Within LAK on r2SCAN geometries, a Ga atom (bonded to 4 O; 3.50 Å from the defect) at interstitial H (charge -1; as a hydroxyl; nearest metals Ga at 2.3 Å, In at 2.6 Å, In at 2.8 Å, Ga at 3.0 Å and In at 3.3 Å) in a-In-Ga-O (cation ratio In:Ga = 3:1) (remark: such values missed their lab check; a learned potential made the glass; the structure isn't a minimum in HSE06; it may ionize in a larger cell; metals trap two of the electrons, and in HSE06 such forms are almost never as stable as charge +1; includes a lasting rearrangement of the glass) is found to have a C_Q (e²qQ/h) of ⁷¹Ga of -11.4 MHz.

Within HSE06 on r2SCAN geometries, a Ga atom (bonded to 4 O; 3.00 Å from the defect) at an O vacancy with one H 3.2 Å away (charge -1; as H on metal; the missing O was bonded to 3 Ga; the metals nearest to the vacant site are Ga at 1.6 Å, In at 1.8 Å, Ga at 2.1 Å, Ga at 3.1 Å and Ga at 3.4 Å) in amorphous In-Ga oxide (In:Ga = 1:5) (remark: such values missed their lab check; a learned potential made the glass; metals trap two of the electrons, and in HSE06 such forms are almost never as stable as charge +1) is found to have a C_Q (e²qQ/h) of ⁷¹Ga of -20.5 MHz.

Within HSE06 on r2SCAN geometries, a Ga atom (bonded to 4 O; 3.17 Å from the defect) at an O vacancy (charge +2; the missing O was bonded to 1 In and 2 Ga; nearest metals Ga at 2.3 Å, Ga at 2.4 Å, In at 2.6 Å, Zn at 2.8 Å and Ga at 3.1 Å) in amorphous In-Ga-Zn-O (In:Ga:Zn = 2:3:1) (remark: such values missed their lab check; a learned potential made the glass; includes a lasting rearrangement of the glass) is found to have a C_Q (e²qQ/h) of ⁷¹Ga of 19.7 MHz.

Within LAK on r2SCAN geometries, a Ga atom (bonded to 5 O; 3.35 Å from the defect) at interstitial H (charge -1; as a hydroxyl; nearest metals In at 2.5 Å, In at 2.5 Å, In at 2.6 Å, In at 2.8 Å and Ga at 3.0 Å) in a-In-Ga-O (cation ratio In:Ga = 1:1) (remark: such values missed their lab check; a learned potential made the glass; metals trap two of the electrons, and in HSE06 such forms are almost never as stable as charge +1; includes a lasting rearrangement of the glass) is found to have a C_Q (e²qQ/h) of ⁷¹Ga of -31.6 MHz.

A Ga atom (neighbours O at 1.83, 1.83 and 1.84 Å; H at 1.68 Å; nearest metal Ga at 3.00 Å; 1.68 Å from the defect) at an O vacancy holding two H (charge +2; as one H on metal and a hydroxyl; the missing O was bonded to 3 Ga; nearest metals Ga at 2.0 Å, Ga at 2.1 Å, Ga at 2.3 Å, Ga at 2.8 Å and Ga at 3.1 Å) in a-In-Ga-O (cation ratio In:Ga = 1:2) was studied in r2SCAN meta-GGA (remark: such values missed their lab check; a learned potential made the glass), where its C_Q (e²qQ/h) of ⁷¹Ga equals -12.5 MHz and its EFG asymmetry parameter η equals 0.79.

A Ga atom (bonded to 4 O; 2.89 Å from the defect) at an O vacancy holding two H (charge +2; as one H on metal and a hydroxyl; the missing O was bonded to 2 Ga and 1 Zn; nearest metals Ga at 1.8 Å, Ga at 1.9 Å, Zn at 2.6 Å, Zn at 3.2 Å and Ga at 3.4 Å) in amorphous In-Ga-Zn-O (In:Ga:Zn = 1:3:6) was studied in HSE06 on r2SCAN geometries (remark: such values missed their lab check; a learned potential made the glass), where its C_Q (e²qQ/h) of ⁷¹Ga equals 20.8 MHz.

A Ga atom (neighbours O at 1.83, 1.84 and 1.92 Å; H at 1.60 Å; nearest metal Ga at 3.06 Å; 1.6 Å from the defect) at an O vacancy holding two H (charge +2; as one H on metal and a hydroxyl; the missing O was bonded to 3 Ga; nearest metals Ga at 1.9 Å, Ga at 2.3 Å, Ga at 2.5 Å, Ga at 2.7 Å and Ga at 2.9 Å) in Ga2O3 with an amorphous structure was studied in HSE06 on r2SCAN geometries (remark: such values missed their lab check; a learned potential made the glass; the sign means little, as η is near 1), where its C_Q (e²qQ/h) of ⁷¹Ga equals 23.0 MHz and its EFG asymmetry parameter η equals 0.96.

Within HSE06 on r2SCAN geometries, a Ga atom (bonded to 4 O and 1 H; to 4 O without the defect; 1.83 Å from the defect) at an O vacancy with one H 2.6 Å away (charge -1; as H on metal; the missing O was bonded to 1 Ga and 3 Zn; the metals nearest to the vacant site are Ga at 1.5 Å, Zn at 1.7 Å, Zn at 1.8 Å, Zn at 3.0 Å and Ga at 3.3 Å) in amorphous In-Ga-Zn-O (In:Ga:Zn = 1:3:2) (remark: such values missed their lab check; a learned potential made the glass; metals trap two of the electrons, and in HSE06 such forms are almost never as stable as charge +1) is found to have a C_Q (e²qQ/h) of ⁷¹Ga of -34.0 MHz.

Within HSE06 on r2SCAN geometries, a Ga atom (bonded to 4 O; 3.23 Å from the defect) at an O vacancy holding one H (charge +1; as H on metal; the missing O was bonded to 3 Ga; nearest metals Ga at 1.6 Å, Ga at 2.7 Å, Ga at 3.2 Å, Ga at 3.4 Å and Zn at 3.4 Å) in amorphous Ga-Zn oxide (Ga:Zn = 2:1) (remark: such values missed their lab check; a learned potential made the glass) is found to have a C_Q (e²qQ/h) of ⁷¹Ga of -32.0 MHz.

Within r2SCAN meta-GGA, a Ga atom (bonded to 4 O; 3.86 Å from the defect) at an O vacancy (charge +2; the missing O was bonded to 2 In, 1 Ga and 1 Zn; nearest metals Zn at 2.2 Å, Ga at 2.3 Å, In at 2.5 Å, In at 2.5 Å and Ga at 3.2 Å) in amorphous In-Ga-Zn-O (In:Ga:Zn = 4:1:1) (remark: such values missed their lab check; a learned potential made the glass; includes a lasting rearrangement of the glass) is found to have a C_Q (e²qQ/h) of ⁷¹Ga of 10.5 MHz and an EFG asymmetry parameter η of 0.81.

Within HSE06 on r2SCAN geometries, a Ga atom (bonded to 4 O; 3.39 Å from the defect) at interstitial H (charge -1; as H on metal; nearest metals Zn at 1.7 Å, Ga at 1.8 Å, Ga at 2.7 Å, Zn at 2.8 Å and Zn at 3.0 Å) in amorphous Ga-Zn oxide (Ga:Zn = 1:2) (remark: such values missed their lab check; a learned potential made the glass; usually not the lowest form at this charge; includes a lasting rearrangement of the glass) is found to have a C_Q (e²qQ/h) of ⁷¹Ga of -13.6 MHz.

Within LAK on r2SCAN geometries, a Ga atom (bonded to 4 O; 3.06 Å from the defect) at interstitial H (charge -1; as H on metal; nearest metals Zn at 1.6 Å, In at 1.9 Å, In at 2.8 Å, Ga at 3.1 Å and In at 3.4 Å) in amorphous In-Ga-Zn-O (In:Ga:Zn = 3:2:1) (remark: such values missed their lab check; a learned potential made the glass; usually not the lowest form at this charge; includes a lasting rearrangement of the glass) is found to have a C_Q (e²qQ/h) of ⁷¹Ga of -13.0 MHz.

Within r2SCAN meta-GGA, a Ga atom (with a share of the trapped electrons; neighbours O at 1.87, 1.89 and 1.92 Å; nearest metal Zn at 2.35 Å; 3.46 Å from the defect) at interstitial H (charge -1; as a hydroxyl; nearest metals Zn at 2.6 Å, In at 2.7 Å, Ga at 3.4 Å, Ga at 3.5 Å and Zn at 3.6 Å) in low-density amorphous structure of InGaZnO4 at 5.24 grams per cubic centimetre (remark: such values missed their lab check; a learned potential made the glass; metals trap two of the electrons, and in HSE06 such forms are almost never as stable as charge +1; includes a lasting rearrangement of the glass; the sign means little, as η is near 1) is found to have a C_Q (e²qQ/h) of ⁷¹Ga of -24.9 MHz and an EFG asymmetry parameter η of 0.98.

A Ga atom (neighbours O at 1.80, 1.85, 1.88 and 1.90 Å; nearest metal Zn at 3.07 Å; 2.41 Å from the defect) at interstitial H (charge +1; as a hydroxyl; nearest metals Ga at 2.4 Å, Zn at 2.4 Å, Zn at 2.5 Å, Ga at 2.6 Å and Zn at 2.7 Å) in amorphous Ga-Zn oxide (Ga:Zn = 1:5) was studied in r2SCAN meta-GGA (remark: such values missed their lab check; a learned potential made the glass), where its C_Q (e²qQ/h) of ⁷¹Ga equals -14.0 MHz and its EFG asymmetry parameter η equals 0.86.

Within r2SCAN with semicore states, a Ga atom (bonded to 5 O at 1.84 to 2.09 Å) in amorphous In-Ga oxide (In:Ga = 2:1) (defect-free, quenched sample 4) (remark: such values missed their lab check; a learned potential made the glass) is found to have a C_Q (e²qQ/h) of ⁷¹Ga of 24.9 MHz.

Within LAK on r2SCAN geometries, a Ga atom (bonded to 6 O at 1.88 to 2.04 Å) in amorphous In-Ga-Zn-O (In:Ga:Zn = 1:4:1) (quenched sample no. 3, free of defects) (remark: such values missed their lab check; a learned potential made the glass; the sign means little, as η is near 1) is found to have a C_Q (e²qQ/h) of ⁷¹Ga of 11.1 MHz.